Calculated properties

RPBE predicts that the (10-11) surface of SmLu2Pd2 (R-3) (remark: on (10−11), nearest to Sm) has a RPBE activation energy for H₂ dissociation from the gas phase of 0.10 eV and a transition-state energy E_TS for dissociative adsorption of H₂ with the RPBE functional of 0.10 eV.
RPBE gives AlFeB(010) surface (Cmcm) (remark: on (010), nearest to Al) a RPBE activation energy for H₂ dissociation from the gas phase of 0.46 eV, a transition-state energy E_TS for dissociative adsorption of H₂ with the RPBE functional of 0.46 eV and an E_ads(dissociated H₂, adjacent fragments, RPBE) of -0.58 eV.